{"formula": "Sc6In2BN", "sg": "P4/mmm", "xc": "SevenNet-0 (machine-learned potential)", "E_form [eV/atom]": -0.80}
{"formula": "GeSi13", "sg": "Cm", "case": "-1.6% axial strain in the [010] direction", "xc": "DFT-r2SCAN", "cell parameter a [Å]": 16.89, "b lattice parameter [Å]": 3.797, "lattice parameter c [Å]": 9.467, "D_calc [g/cm³]": 2.585, "mean nearest-neighbor separation [Å]": 2.346, "d_min(Ge–first shell) [Å]": 2.372}
{"formula": "Ba2TiRuO6", "sg": "P4/mmm", "xc": "MACE-MPA-0 (machine-learned potential)", "elastic stiffness constant C44 [GPa]": 89.84, "Hill-averaged Poisson ratio": 0.290, "longitudinal sound speed in the polycrystalline material [km s⁻¹]": 6.435, "vt (polycrystal) [km s⁻¹]": 3.501, "Debye characteristic temperature from elastic data [K]": 490.8}
{"formula": "AgLi2IrH6", "sg": "P-3m1", "xc": "DFT-r2SCAN", "volume per atom [Å³ per atom]": 10.6}
{"formula": "RbZn2Br5", "sg": "C2", "xc": "DFT-PBEsol", "remark": "doubtful", "hole effective mass mh* harmonically averaged over directions [m_0]": 1.259}
{"formula": "Ga2Al2NAs3", "sg": "P3m1", "xc": "DFT-PBEsol", "E_form [eV/atom]": -0.33}
{"formula": "Ac2SiCl2", "sg": "P-3m1", "xc": "rev-vdW-DF2", "remark": "without LO-TO splitting", "highest Γ-point phonon frequency [cm^-1]": 249}
{"formula": "Au2CdSiSe2Te2", "sg": "Fmm2", "xc": "MACE-MPA-0 (machine-learned potential)", "volume per atom [Å³ per atom]": 29.0}
{"formula": "Ga2Al3BAs6", "sg": "Cm", "case": "+2.4% biaxial (010) strain at constant perpendicular cell length", "xc": "PET-OMAD-S (machine-learned potential)", "energy difference ΔE with respect to the unstrained lattice [meV/atom]": 13.03, "mean in-plane stress (negative in compression) [GPa]": 3.904}
{"formula": "CaRhCl6", "sg": "R-3", "case": "+2.25% shear, axes [0001] and [11-20]", "xc": "DFT-r2SCAN", "mean nearest-neighbor separation [Å]": 2.376, "d_min(Rh–first shell) [Å]": 2.322, "maximum distance from Rh to its first-shell neighbors [Å]": 2.327}
{"formula": "SrCu2O2", "sg": "I41/amd", "case": "-1% equibiaxial strain in (001)", "xc": "DFT-PBEsol", "volume per atom [Å³ per atom]": 14.2}
{"formula": "NaFeH3", "sg": "P63/mmc", "case": "spins up-down-up-down", "xc": "DFT (LDA)", "net magnetic moment μ [Bohr magnetons per atom]": 0.00}